ordered Hf0.5Zr0.5S2, two-dimensional crystal
functional: SCAN
electron affinity: 5.3 eV

gallium selenide (GaSe), two-dimensional crystal
functional: HSE06@PBE
electron affinity: 3.7 eV

NbReS4 (niobium rhenium sulfide), two-dimensional crystal, in-plane εxx = εyy = +1.6%
functional: HSE06@PBE
electron affinity: 4.4 eV

BiSbS3, two-dimensional crystal, in-plane εxx = εyy = +2.4%
functional: BLYP
electron affinity: 4.9 eV

Bi2GaSbTe6, two-dimensional crystal
functional: PBEsol
electron affinity: 4.8 eV

ordered ZrS1.5Se0.5, two-dimensional crystal
functional: PBEsol
electron affinity: 5.4 eV

magnesium chloride (MgCl2), two-dimensional crystal
functional: HSE06
electron affinity: 1.7 eV

AlGa5Se6 (aluminum gallium selenide), two-dimensional crystal, in-plane εxx = εyy = +1.5%
functional: PBE
remark: doubtful
electron affinity: 4.1 eV

chromium tribromide (CrBr3), two-dimensional crystal
functional: PBE
electron affinity: 4.8 eV

ordered W0.5Mo0.5Se2, two-dimensional crystal, at the lattice parameters of WMoS4
functional: HSE06@PBE
electron affinity: 3.4 eV

MoSSe, two-dimensional crystal, in-plane εxx = εyy = -1.5%
functional: r2SCAN
electron affinity: 4.0 eV

ScSbTe3, two-dimensional crystal
functional: PBEsol
remark: doubtful
electron affinity: 3.5 eV

ScInSb2Se6, two-dimensional crystal
functional: HSEsol
remark: doubtful
electron affinity: 4.5 eV

Sn2BiNbO6 (tin bismuth niobium oxide), two-dimensional crystal
functional: HSE06
electron affinity: 2.4 eV

ScSnSbS4, two-dimensional crystal
functional: r2SCAN
remark: doubtful
electron affinity: 4.2 eV

lead(II) chloride (PbCl2), two-dimensional crystal, in-plane εxx = εyy = +1.5%
functional: HSE06
electron affinity: 3.9 eV